orthorhombic Ta$_{2}$Rh$_{2}$GaAl (space group Amm2) | r2SCAN+SOC | mean atomic volume 15 A^3/atom
monoclinic ZrPd$_{3}$Ge$_{3}$Si (space group Pm), neutral Ge-site vacancy (next to 4 Ge, 5 Pd and 1 Zr), 32-atom simulation cell | GGA-PBEsol | N(E) within ~0.4 eV of E$_{F}$ 0.493 states/eV per atom
monoclinic Au$_{9}$Sn (space group C2/m), (100) face, t$_{film}$ = 18.6 Å | GGA-PBEsol | surface energy σ 1.1 J m⁻²
cubic ScCoCuSn (space group F$\bar{4}$3m), neutral Co antisite on the Cu site, 32-atom simulation cell | GGA-PBEsol (remark: doubtful: the cells may differ in a second way, such as a distortion that only some of them made, so their differences needn't come from the stated change) | N(E) within ~0.4 eV of E$_{F}$ 0.697 states/eV per atom